Within r2SCAN-L, Ag₃Si (P6₃/mmc) is found to have a heat of formation of 0.2 eV atom⁻¹.
Within GAM, RbKCs₂SeS (I2₁2₁2₁) is found to have a heat of formation of -0.9 eV atom⁻¹.
MoW₃SO₇ (Pm) was studied in HSE06+D3(BJ), where its heat of formation equals -1.7 eV atom⁻¹.
AlB₃N₄ (P-4m2) was studied in r²SCAN, where its heat of formation equals -1.2 eV atom⁻¹.
CdZn6S7 (R3m) was studied in HSE06, where its heat of formation equals -0.9 eV atom⁻¹.
Within PBEsol, Au₂GeS₃ (Cc) is found to have a heat of formation of -0.1 eV atom⁻¹.
NbLi₂SbO₆ (R-3) was studied in optPBE-vdW, where its heat of formation equals -2.3 eV atom⁻¹.
Within r2SCAN+rVV10, Ir₂CoTa (I-4m2) (remark: doubtful: it includes the strain energy of another functional's geometry) is found to have a heat of formation of -0.4 eV atom⁻¹.
AuNiO2 (P63/mmc) was studied in r2SCAN-L, where its heat of formation equals -0.8 eV atom⁻¹.
CuSiAsO (R3m) was studied in RPA@r2SCAN, where its heat of formation equals -0.7 eV atom⁻¹.
CdCs₂Cl₂Br₂ (I4/mmm) was studied in PET-OMAD-S (machine-learned potential), where its heat of formation equals -1.6 eV atom⁻¹.
Within TPSS, NbTa2W3 (Amm2) (remark: doubtful: it includes the strain energy of another functional's geometry) is found to have a heat of formation of -0.1 eV atom⁻¹.
SrTaIr2Al (I-4m2) was studied in r²SCAN, where its heat of formation equals -0.7 eV atom⁻¹.
Within r²SCAN, YLuO₄ (Cm) is found to have a heat of formation of -3.2 eV atom⁻¹.
NbAgNa₂O₄ (I-42m) was studied in HSE06, where its heat of formation equals -2.0 eV atom⁻¹.
Hg₃MgSe₄ (Pm-3m) was studied in MS2 (remark: doubtful: it includes the strain energy of another functional's geometry), where its heat of formation equals -0.4 eV atom⁻¹.